First-principles data

## 4H-SiC (P63mc) with Sb on 2.78% of the C sites (1.3×10²¹ cm⁻³), periodic array of neutral dopants, site beside 4 Si (hexagonal), at the undoped r2SCAN lattice, site symmetry 3m, no spin-orbit coupling
TASK on r²SCAN geometries results
remark: not checked against measurements; another form is close in energy, and other methods may prefer it
Bloch spectral weight of the unfolded band at the Fermi level EF: 68 %
Sb character of the band at the Fermi surface: 5.4 %
band weight on replaced host atom (undoped, at FS): 0.7 %

## Si (Fd-3m) with In on 0.463% of the Si sites (2.3×10²⁰ cm⁻³), periodic array of neutral dopants, at the undoped r2SCAN lattice, no spin-orbit coupling
LAK on r²SCAN geometries results
remark: not checked against measurements
Bloch spectral weight of the unfolded band at the Fermi level EF: 66 %
In character of the band at the Fermi surface: 7.9 %
band weight on replaced host atom (undoped, at FS): 0.5 %

## 2H-MoTe2 (space group P63/mmc) doped with 1.6×10²¹ cm⁻³ tantalum occupying 12.5% of the molybdenum sites, bulk layered structure, periodically repeated neutral impurities, r2SCAN+rVV10 lattice of the pure host, spin-orbit coupling not included
HSE06 on r²SCAN+rVV10 geometries results
remark: not checked against measurements; the band is ill-defined at some k-points
Bloch spectral weight of the unfolded band at the Fermi level EF: 71 %
Ta character of the band at the Fermi surface: 10 %
band weight on replaced host atom (undoped, at FS): 9.9 %

## 4H polytype of SiC (P6₃mc) in which arsenic occupies 0.781% of the carbon sites (3.8×10²⁰ dopants per cm³), neutral dopant in a periodic supercell, hexagonal site with 4 Si neighbors, undoped r2SCAN lattice parameters, 3m site symmetry, without SOC
r2SCAN results
remark: not checked against measurements; another form is close in energy, and other methods may prefer it
Bloch spectral weight of the unfolded band at the Fermi level EF: 69 %
As character of the band at the Fermi surface: 1.8 %
band weight on replaced host atom (undoped, at FS): 0.1 %